{"formula": "wurtzite BP", "sg": "P63mc", "xc": "PBEsol", "E − EZB [meV atom⁻¹]": 9.52}
{"formula": "wurtzite CdS", "sg": "P63mc", "xc": "PBE+D3+SOC", "remark": "doubtful: it includes the strain energy of another functional's geometry", "E − EZB [meV atom⁻¹]": -0.44}
{"formula": "wurtzite ZnTe", "sg": "P63mc", "xc": "PBEsol", "remark": "doubtful: it includes the strain energy of another functional's geometry", "E − EZB [meV atom⁻¹]": 5.44}
{"formula": "wurtzite GaP", "xc": "PET-MAD-S 1.6 (machine-learned potential)", "E − EZB [meV atom⁻¹]": 7.95}
{"formula": "ZnSe", "sg": "P4/nmm", "xc": "PBEsol+D3(BJ)", "remark": "doubtful: it includes the strain energy of another functional's geometry", "E − EZB [meV atom⁻¹]": 147.3}
{"formula": "NaCl-type InP", "xc": "revPBE", "remark": "doubtful: it includes the strain energy of another functional's geometry", "E − EZB [meV atom⁻¹]": 271.4}
{"formula": "B8 BeS", "xc": "PET-OMAD-S+D3(BJ) (machine-learned potential)", "E − EZB [meV atom⁻¹]": 406.0}
{"formula": "orthorhombic GaSb", "sg": "Immm", "xc": "SCAN", "remark": "doubtful: it includes the strain energy of another functional's geometry", "E − EZB [meV atom⁻¹]": 219.9}
{"formula": "B1 SiC", "xc": "PBE", "remark": "doubtful: it includes the strain energy of another functional's geometry", "E − EZB [meV atom⁻¹]": 770.0}
{"formula": "wurtzite BeTe", "xc": "PET-MAD-S 1.6 (machine-learned potential)", "E − EZB [meV atom⁻¹]": 12.56}
{"formula": "rhombohedral GaN", "sg": "R3̄m", "xc": "PET-OMAD-S (machine-learned potential)", "E − EZB [meV atom⁻¹]": 538.2}
{"formula": "wurtzite BAs", "xc": "r2SCAN+rVV10", "E − EZB [meV atom⁻¹]": 11.61}
{"formula": "β-tin-type InSb", "sg": "I4̄m2", "xc": "PBE", "remark": "doubtful", "E − EZB [meV atom⁻¹]": 122.3}
{"formula": "wurtzite GaAs", "sg": "P6₃mc", "xc": "PBE+D3(BJ)", "E − EZB [meV atom⁻¹]": 11.93}
{"formula": "ZnO", "sg": "P63/mmc", "xc": "r2SCAN", "remark": "doubtful: it includes the strain energy of another functional's geometry", "E − EZB [meV atom⁻¹]": 283.1}
{"formula": "hexagonal CdO", "sg": "P6₃/mmc", "xc": "optB88-vdW", "E − EZB [meV atom⁻¹]": 319.7}
{"formula": "hexagonal AlSb", "sg": "P6₃/mmc", "xc": "rSCAN", "remark": "doubtful: it includes the strain energy of another functional's geometry", "E − EZB [meV atom⁻¹]": 294.0}
{"formula": "hexagonal AlN", "sg": "P6̄m2", "xc": "PBE", "E − EZB [meV atom⁻¹]": 793.4}
{"formula": "tetragonal CuI", "sg": "P4/nmm", "xc": "PET-OMat-S+D3(BJ) (machine-learned potential)", "E − EZB [meV atom⁻¹]": -12.36}
{"formula": "NaCl-type MgTe", "case": "started as P3221", "xc": "PET-OMat-S (machine-learned potential)", "E − EZB [meV atom⁻¹]": 63.47}
{"formula": "rock-salt MgSe", "xc": "LDA", "remark": "doubtful: it includes the strain energy of another functional's geometry", "E − EZB [meV atom⁻¹]": -57.14}
{"formula": "hexagonal SnGe", "sg": "P6₃mc", "xc": "PET-MAD-S 1.6 (machine-learned potential)", "E − EZB [meV atom⁻¹]": 10.99}
{"formula": "B1 BeSe", "xc": "PBEsol", "E − EZB [meV atom⁻¹]": 478.1}